Within r2SCAN meta-GGA, CaPbEu2Se4 (Pmmm, No. 47) is found to have a calculated density of 6.31 g/cc, an energy relative to the most stable decomposition products of 15 meV/atom, a cohesive energy of 4.32 eV/atom and a density of states at the Fermi energy of 0.03 per eV per atom. Within r2SCAN meta-GGA, MgS4 (C2, No. 5) is found to have a clamped-ion permittivity ε_∞ computed with the r2SCAN functional of 5.03. Within r2SCAN meta-GGA, chalcopyrite LISe (I-42d, No. 122) is found to have a net magnetization of 0.00 Bohr magnetons per atom. NaAlO2 (P63/mmc) was studied in r2SCAN meta-GGA, where its B_0 equals 149 GPa. La3LuHf4O14 (R-3m, No. 166) was studied in r2SCANh, where its mean atomic volume equals 13.8 Å^3/atom. Be2SiC2 (P63mc, No. 186) was studied in DFT (PBE), where its mean atomic volume equals 8.5 Å^3/atom. r-BS (R-3m) was studied in r2SCAN meta-GGA, where its mean atomic volume equals 14.5 Å^3/atom. Within r2SCAN meta-GGA, Ca2Zn2HfN4 (R-3m, No. 166) is found to have a calculated density of 6.55 g/cc, an energy relative to the most stable decomposition products of 16 meV/atom and a cohesive energy of 4.72 eV/atom. KInSn2S6 (P1, No. 1) was studied in r2SCAN+rVV10, where its net magnetization equals 0.00 Bohr magnetons per atom. Within r2SCAN+rVV10, Ti5Se3S7 (Cm) is found to have a formation energy per atom of -1.45 eV/atom. Within r2SCAN meta-GGA, Zr5CdPb3 (P63/mcm, No. 193) is found to have a mean atomic volume of 22.7 Å^3/atom. Within HSE06 hybrid DFT, Ni2In-type strontium dihydride is found to have a computed minimum direct band gap of 3.97 eV. Within r2SCAN meta-GGA, Mn3Ni4Cu2Al3 (Immm, No. 71) is found to have a formation energy per atom of -0.41 eV/atom. B3O4F (Cmc21, No. 36) was studied in evGW0, where its computed bandgap equals 11.75 eV. PH2Cl3 (R-3, No. 148) (non-spin-polarized) was studied in r2SCAN+D4, where its formation energy per atom equals -0.53 eV/atom. BaPbTeO6 (P312, No. 149) was studied in AFQMC on cohesion (with the RPA's size correction), where its cohesive energy from auxiliary-field quantum Monte Carlo equals 4.37 eV/atom and its correlation fraction of the cohesive energy (E_coh^corr/E_coh) equals 54 %. TiFeH2 (Cmmm, No. 65) (non-spin-polarized) was studied in r2SCAN meta-GGA, where its B_0 equals 209 GPa. BaAg2PbS4 (I222, No. 23) was studied in r2SCAN meta-GGA, where its computed bandgap equals 0.00 eV. NbRuP (Pnma) was studied in r2SCAN meta-GGA, where its formation energy per atom equals -0.93 eV/atom. Within r2SCAN meta-GGA, Cs4Pu3O12 (C2/m) is found to have a computed minimum direct band gap of 0.77 eV. Na5Li(O2)3 (P-62m) was studied in r2SCAN meta-GGA, where its computed bandgap equals 2.12 eV. NiMnTiO4 (Imma) was studied in r2SCAN meta-GGA, where its net magnetization equals 0.43 Bohr magnetons per atom. Within HSEsol, Rb2Au3Tl (Pmma, No. 51) is found to have a computed bandgap of 0.00 eV. orthorhombic CaVO3 (Pnma, No. 62) was studied in r2SCAN+U, where its calculated density equals 4.29 g/cc and its energy relative to the most stable decomposition products equals -7 meV/atom. When CaVO3 (Pnma) is measured, the density is 4.291 g/cm³ (perovskite type, X-ray cell volume).